DFT results

Compound; Symmetry; Case; Method; Remark; Result
gas-phase reaction Si(CH3)3(NHSi(CH3)3) + Si(NH2)4 → Si(CH3)3(NH2) + Si(CH3)3(NHSi(NH2)3); -; "second reactant: a molecular model of an amino group; surface modeled: silicon nitride"; transition-state theory with Eckart tunneling on ωB97M-V//ωB97X-D3(BJ); "not checked against measurements; part of the path wasn't followed, so the barrier may be higher"; "log10 of the rate constant in cm³ molecule⁻¹ s⁻¹ (100 °C, high-pressure limit) -34.5; log10 of the rate constant in cm³ molecule⁻¹ s⁻¹ (200 °C, high-pressure limit) -30.9; log10 of the rate constant in cm³ molecule⁻¹ s⁻¹ (300 °C, high-pressure limit) -28.5; log10 of the rate constant in cm³ molecule⁻¹ s⁻¹ (400 °C, high-pressure limit) -26.8"
gaseous Ru(CO)4(PF3); -; -; PBE0-D3(BJ); -; "dipole moment 0.19 D; HOMO energy -6.98 eV; calculated HOMO-LUMO gap 5.42 eV; zero-point energy 115.7 kJ/mol; standard entropy at 298 K 514 J/(mol K); harmonic wavenumber of the strongest infrared band 2137 cm-1"
bixbyite Y2O3; -; N substituting for O, charge +3, spin 1, about C1 symmetry, nucleus: Y with 5 O at 2.15 to 2.30 Å and 1 N at 2.72 Å, 2.72 Å from the atom with the most spin; HSE06; this charge is never the stable one; "net spin on the atom (in its Voronoi cell) 0.010 electrons; net p spin on the atom (in its PAW sphere) 0.007 electrons; net d spin on the atom (in its PAW sphere) 0.003 electrons; net f spin on the atom (in its PAW sphere) 0.002 electrons"
CH3-terminated amorphous SiO2 (4.1 Si-CH3 nm⁻²); -; "Ga atom (in C2H6Ga; bonded to 2 C, and to O of the surface) of reacted GaMe3 (split into C2H6Ga (on O) and CH3 (on Si)), θ = 0.69 nm⁻²"; r2SCAN+rVV10; "one small patch, and a learned potential made the glass; other products may be lower"; "shortest bond length Ga-C 1.94 Å; longest bond length Ga-C 1.95 Å; bond length Ga-O (to the surface) 1.81 Å; height above the adsorbate-free surface's top heavy atom 1.1 Å"
gas-phase reaction HfCl3(acac) → HfCl2(acac) + Cl; -; acac: acetylacetonato; PBE0-D3(BJ); not checked against measurements; "bond dissociation enthalpy at 298 K 410.9 kJ/mol; reaction entropy at 298 K and 1 bar 122 J/(mol K)"
Al:ZrO2 in the antipolar Pbca phase, 6.25 cation% Al, with compensating V_O on 1.56% of O sites; -; Zr30Al2O63 SQS supercell, one configuration, matched to the polar phase's (111) plane at -3% biaxial strain, own lowest-energy orientation; r2SCAN; not checked against measurements; "shortest edge of the pseudocubic cell 5.005 Å; middle edge of the pseudocubic cell 5.053 Å; longest edge of the pseudocubic cell 5.185 Å"
aqueous oxidation of the Si-H bond of Si(SiH3)(NH2)(OH)-H (a cluster model of silicon with nitrogen) by H2O2; -; 3 additional explicit water molecules, 1 M etchant, stepwise oxidation; ωB97M-V/C-PCM//B3LYP-D4; "this method missed its lab check; the change with temperature is unreliable; probably overstates the barrier, as another protonated group would leave first; probably too high, as this functional overestimates saddles with a long O-O bond"; log10 of the Eyring rate per bond in s⁻¹ (80 °C, 1 mol/L of etchant) -0.8
formation of MoHI(CO)5 from Mo(CO)5 and HI by gas-phase oxidative addition; -; -; transition-state theory with Eckart tunneling on ωB97M-V//ωB97X-D3(BJ); "this method missed its lab check on rates; in ωB97M-V at 300 °C it's limited by collisions, so only an upper bound; part of the path wasn't followed, so the barrier may be higher; one step's saddle wasn't found in DFT; overstated, as the saddle lies below the reactants; may be far slower at low pressure"; "log10 of the rate constant in cm³ molecule⁻¹ s⁻¹ (100 °C, high-pressure limit) -9.6; log10 of the rate constant in cm³ molecule⁻¹ s⁻¹ (200 °C, high-pressure limit) -9.6; log10 of the rate constant in cm³ molecule⁻¹ s⁻¹ (300 °C, high-pressure limit) -9.5; log10 of the rate constant in cm³ molecule⁻¹ s⁻¹ (400 °C, high-pressure limit) -9.5"
a-InGaZnO4; -; "In atom (bonded to 6 O; 3.86 Å from the defect) at an O vacancy holding two H (charge 0; as two H on metals; the missing O was bonded to 2 Ga and 1 Zn; nearest metals Ga at 1.9 Å, Zn at 2.1 Å, Ga at 2.5 Å, Ga at 3.1 Å and Zn at 3.4 Å)"; r2SCAN; "such values missed their lab check, which had only other elements; a learned potential made the glass; the sign means little, as η is near 1"; "quadrupole coupling C_Q of ¹¹⁵In 205 MHz; field-gradient asymmetry η 0.97"
cluster of 4 Cu atoms on a WSe2 monolayer; -; best structure from the search, no reaction with the substrate; PBEsol; the same calculation in r2SCAN+rVV10 missed its lab check; "binding energy per atom against isolated adatoms (positive if bound) 0.87 eV; energy to detach one atom as an isolated adatom 1.36 eV; energy per atom relative to the bulk metal 1.83 eV; binding energy per atom against free atoms (positive if bound) 2.25 eV; energy to split into adsorbed clusters of 2 and 2 atoms 1.35 eV"
amorphous In-Ga-Zn-O (In:Ga:Zn = 1:3:2); -; "O atom (bonded to 2 Ga and 1 Zn; 3.09 Å from the defect) at an O vacancy (charge 0; the missing O was bonded to 3 Ga; nearest metals Ga at 1.4 Å, Ga at 1.6 Å, Ga at 3.3 Å, Zn at 3.3 Å and Zn at 3.3 Å)"; r2SCAN; "not checked against measurements; a learned potential made the glass; with the core hole its sign may differ"; "initial-state O 1s binding-energy shift (relative to its element's mean in the defect-free film) 0.35 eV; initial-state O 1s binding-energy shift (relative to the same atom without the defect) -0.30 eV"
adsorbed CH3C(O)O on Rh(111); -; -; r2SCAN+rVV10//rev-vdW-DF2; "the same calculation in rev-vdW-DF2 missed its lab check; the slab's lower magnetic state isn't used"; formation energy (against CH4(g), H2O(g) and H2(g)) 1.49 eV
hexagonal Ru; P63/mmc; migration of the P interstitial, ∥ [001], fastest axis; r2SCAN + harmonic transition-state theory; "not checked against measurements; the small cell strains the interstitial, raising its energy; the small cell strains the saddle, raising its energy; most of the impurity would be trapped at vacancies, so a measured diffusivity would be lower"; "log10 of the diffusivity in m²/s (100 °C) -19.0; log10 of the diffusivity in m²/s (400 °C) -13.4; log10 of the diffusivity in m²/s (800 °C) -10.8; activation energy of diffusion (Arrhenius slope at 400 °C) 0.93 eV; log10 of the diffusion prefactor D0 in m²/s (400 °C) -6.4"
cubic SrTiO3; Pm-3m; Ni substituting for Sr, chemical potentials referenced to the elemental phases; rev-vdW-DF2 with HSE06 band edges; not checked against measurements; "formation energy with Fermi level in mid gap 6.50 eV; most stable charge with Fermi level in mid gap 0.00 e"
gas-phase silylation ScCp3 + SiH4 → Sc(SiH3)Cp2 + CpH; -; -; r2SCAN-D4//ωB97X-D3(BJ); "not checked against measurements; the saddle lies below the separated products"; activation enthalpy at 298 K (from separated reactants, singlet path) 76.1 kJ/mol
Au_3/ZnO(10-10) (wurtzite, bare surface); -; no reaction with the surface; PBEsol; "the same calculation in r2SCAN+rVV10 missed its lab check; the flat form isn't level"; energy of the heaped or upright form less the flat-lying form 0.05 eV
alpha-Al2O3; R-3c; Ru substituting for Al, charge state -1, free-carrier scattering neglected, directionally averaged; HSE06 (partly with r2SCAN force constants) + T-matrix and Boltzmann transport; "the same calculation in r2SCAN missed its lab check on dopants that give free carriers; the defect's scattering is probably a little low"; "lattice thermal conductivity at 300 K (1e17 defects/cm³) 37.3 W/(m K); lattice thermal conductivity at 300 K (1e18 defects/cm³) 37.2 W/(m K); lattice thermal conductivity at 300 K (1e19 defects/cm³) 35.9 W/(m K); lattice thermal conductivity at 300 K (1e20 defects/cm³) 28.6 W/(m K); lattice thermal conductivity at 300 K (1e21 defects/cm³) 14.8 W/(m K)"
HCl(ads) on Si-terminated MoSi2(112), tetragonal phase; -; -; optB88-vdW//rev-vdW-DF2; the same calculation in rev-vdW-DF2 missed its lab check; adsorption energy (negative if bound) -0.30 eV
amorphous HfO2 with 6.7 OH/nm²; -; "reaction Hf(NMe2)4 → HfC8H24N4(H)* (in which the surface's O-H bond parts, with what it took from the surface in brackets; Hf(NMe2)4 = tetrakis(dimethylamido)hafnium) at a full inhibitor layer of (diethylamino)trimethylsilane (bound by SiMe3(NEt2) + H* → SiC3H9* + C4H11N; 2.5 per nm²), less one molecule per cell,, 1.19 nm² periodic slab model"; optB88-vdW//r2SCAN+rVV10; "not checked against measurements; one patch of a glass that a learned potential made"; "transition-state energy (relative to the separated reactants) -0.93 eV; activation barrier (from the adsorbed state) 0.40 eV; shift of the transition-state energy by the inhibitor (inhibited less uninhibited surface, each at its best site) 1.34 eV"
β-Ga2O3; -; N substituting for O next to the H interstitial, energetically preferred configuration in each charge state; HSE06; "the pair may not be bound; not checked against measurements"; "relaxation volume (charge +3, Fermi level at the valence band top) 7.9 Å³; relaxation volume (charge +3, Fermi level at the conduction band bottom) 30.1 Å³"
the gas-phase ion-pair formation e⁻ + AlMe3(NHMe2) → AlMe3⁻ + HNMe2⁺ + e⁻; -; -; r2SCAN-D4//ωB97X-D3(BJ); not checked against measurements; thermochemical threshold energy at 0 K 9.07 eV
clean Cu(111) surface; -; "reaction HfCp(NMe2)3 → Hf(C5H5)(NMe2)2* + NMe2* (HfCp(NMe2)3 = (cyclopentadienyl)tris(dimethylamido)hafnium) at a full inhibitor layer of acetic acid (bound by AcOH → C2H3O2* + ½ H2; 6.7 per nm²), less one molecule per cell,, 1.48 nm² supercell, gas pressure 10 Pa"; transition-state theory on rev-vdW-DF2//r2SCAN+rVV10; "not checked against measurements; a product has no bond to the surface, and might desorb; a surface atom is drawn up, over an unknown barrier; from a constrained structure, not a true saddle; the inhibitors move aside, over an unknown barrier; the product can fall back, so it assumes a further step that takes 1 s; with estimated vibrations"; "log10 of the net rate per site in s⁻¹, ignoring competing reactions (150 °C) -20.8; log10 of the net rate per site in s⁻¹, ignoring competing reactions (250 °C) -20.1; log10 of the net rate per site in s⁻¹, ignoring competing reactions (350 °C) -19.6"
wurtzite AlN; P63mc; vacancy of Al next to a vacancy of N, charge -2, atom: N with 3 Al at 1.78 to 1.80 Å, 2.1 Å from the defect; HSE06 ΔSCF on r2SCAN geometries; such values missed their lab check; core-level N 1s binding-energy shift (relative to the perfect crystal) -2.64 eV
beta-Si3N4; P63/m; Au interstitial, N↑ − N↓ equivalent to 1 μB at q = 0 and 0 μB at q = -1; r2SCAN; -; "mass-weighted displacement ΔQ between the charge states (0/-1) 1.28 amu^½ Å; largest displacement of an atom between the charge states (0/-1) 0.11 Å"
dissociation of adsorbed SiBrCl2 into SiBrCl* and Cl* on Si-terminated t-WSi2(112) (tetragonal); -; -; harmonic transition-state theory on optB88-vdW//rev-vdW-DF2; the same calculation in rev-vdW-DF2 missed its lab check on barriers; "log10 of the forward rate constant in s⁻¹ (200 °C) 9.3; log10 of the forward rate constant in s⁻¹ (300 °C) 9.8; log10 of the forward rate constant in s⁻¹ (400 °C) 10.2; log10 of the backward rate constant in s⁻¹ (300 °C, per site at unit coverages) 6.6"
*CH3CH(CH3)NCHC → *CH3C(CH3)NCHC + *H on CoSi2(111) (Si-terminated); -; -; harmonic transition-state theory on RPBE//rev-vdW-DF2; -; "log10 of the forward rate constant in s⁻¹ (200 °C) -1.2; log10 of the forward rate constant in s⁻¹ (300 °C) 1.2; log10 of the forward rate constant in s⁻¹ (400 °C) 3.0; log10 of the backward rate constant in s⁻¹ (300 °C, per site at unit coverages) 3.0"
amorphous In-Zn oxide (In:Zn = 1:3); -; "Zn atom (bonded to 4 O; 3.57 Å from the defect) at an O vacancy holding one H (charge -1; as H on metal; the missing O was bonded to 1 In and 3 Zn; nearest metals Zn at 1.5 Å, Zn at 1.8 Å, In at 2.0 Å, Zn at 2.5 Å and Zn at 3.1 Å)"; r2SCAN; "not checked against measurements; a learned potential made the glass; it may ionize in a larger cell; metals trap two of the electrons, and in HSE06 such forms are almost never as stable as charge +1; without the cell's charged background, about 0.2 eV higher per unit of positive charge; with the core hole its sign may differ"; "initial-state Zn 1s binding-energy shift (relative to its element's mean in the defect-free film) 0.09 eV; initial-state Zn 1s binding-energy shift (relative to the same atom without the defect) -0.04 eV"
the reaction CCHCHCHCC* + O* → CCCHCHCC* + OH* on Mo(321); -; -; r2SCAN+rVV10//rev-vdW-DF2; the same calculation in rev-vdW-DF2 missed its lab check; activation barrier from the separately adsorbed reactants 1.70 eV
MgO; Fm-3m; P on O's site, neutral, 1 unpaired electron; HSE06 (partly with r2SCAN force constants) + T-matrix and Boltzmann transport; "the same calculation in r2SCAN missed its lab check; leaves out scattering by the defect's spin or reorientation; the change in the bonds probably reaches beyond the atoms calculated"; "threshold defect concentration (lowering the lattice thermal conductivity at 300 K by 10%) 1.4e+19 cm⁻³; threshold defect concentration (lowering the lattice thermal conductivity at 300 K by 50%) 2.1e+20 cm⁻³"
P21/c ZrO2 with 12.5% of the cations replaced by In and 12.5% by Ta; -; zero stress, one Zr24In4Ta4O64 special quasirandom structure (SQS); HSE06; not checked against measurements; mean optical permittivity 4.53
reaction Co(EtCp)* → Co(cyclo[C(CHCH3)CHCHCHCH])* + H* on Co(0001); -; -; r2SCAN+rVV10//rev-vdW-DF2; this method puts whole depositions too far uphill; reaction energy (each species adsorbed separately) 0.09 eV
HF-covered rutile TiO2(110) (3.5 HF/nm², initially bare); -; in-plane supercell area: 1.15 nm2; r2SCAN+rVV10; "a rebuilt layer, which a real surface needn't reach; sensitive to the slab's thickness"; "mean Bader charge (added H bonded to 1 O) 0.64 e; mean H-O bond length (added H bonded to 1 O) 0.975 Å"